DFT results

r2SCAN gives CrNiRuAl (F-43m) a Js of 0.69 T and a degree of spin polarisation at the Fermi energy of 100 %.

r²SCAN+U predicts that PbCrO₃ (Pm-3m) has a Js of 0.41 T and a degree of spin polarisation at the Fermi energy of 100 %.

r2SCAN predicts that CuMn₂GeS₄ (I-42m) has a Js of 0.63 T and a degree of spin polarisation at the Fermi energy of -26 %.

r2SCAN gives WMnPd₆ (P4/mmm) a Js of 0.50 T and a degree of spin polarisation at the Fermi energy of 41 %.

r2SCAN predicts that V6Mo5Fe (Immm) has a Js of 0.034 T and a degree of spin polarisation at the Fermi energy of 12 %.

r²SCAN+U gives V₂O₃F (C2) a Js of 0.56 T.

r²SCAN+U predicts that rhodonite (MnSiO3) (P-1) has a Js of 0.20 T.

r²SCAN+rVV10 predicts that Ti2VTe4 (C2/m) has a Js of 0.068 T and a degree of spin polarisation at the Fermi energy of -89 %.

r2SCAN gives Fe2CrGa (F-43m) a Js of 0.44 T and a degree of spin polarisation at the Fermi energy of -45 %. In experiments on Fe2CrGa (L2_1, Fm-3m), the saturation moment per atom is 0.65 μB.

r²SCAN+U gives BaMgCoF6 (C2/c) a Js of 0.25 T.

r2SCAN predicts that Ba8Mg2Au (C2/m) has a Js of 0.035 T and a degree of spin polarisation at the Fermi energy of 24 %.

r²SCAN+rVV10 gives Rb₃LiU₂S₆ (C2/m) a Js of 0.14 T and a degree of spin polarisation at the Fermi energy of 100 %.

r2SCAN predicts that CoTi₆N₄ (Cmcm) has a Js of 0.052 T and a degree of spin polarisation at the Fermi energy of 5 %.

r2SCAN predicts that Ni₁₂AgSb₃ (P4/mmm) has a Js of 0.078 T and a degree of spin polarisation at the Fermi energy of -33 %.

r²SCAN+U gives CoAm₂O₄ (P-1) a Js of 1.20 T and a degree of spin polarisation at the Fermi energy of 83 %.

r²SCAN+U+rVV10 predicts that AgMnF₄·4H₂O (P2₁/m) has a Js of 0.28 T.

r²SCAN+U gives Mg3FeSi2O8 (P21/c) a Js of 0.32 T.

r2SCAN predicts that FeNi4Rh4 (I4/mmm) has a Js of 0.98 T and a degree of spin polarisation at the Fermi energy of -30 %.

r2SCAN predicts that Co2Ni (Pnma) has a Js of 1.59 T and a degree of spin polarisation at the Fermi energy of -68 %.

r2SCAN gives TaNbFe₄ (F-43m) a Js of 1.25 T and a degree of spin polarisation at the Fermi energy of 45 %.

r2SCAN predicts that Li2BiIrO6 (R3) has a Js of 0.21 T.

r²SCAN+U+rVV10 gives V₃(PO₄)₄ (C2/c) a Js of 0.11 T.

r²SCAN+rVV10 predicts that NaEu₂Se₃ (Immm) has a Js of 0.94 T and a degree of spin polarisation at the Fermi energy of 100 %.

r²SCAN+rVV10 gives RbKPaCl₆ (P-31c) a Js of 0.037 T.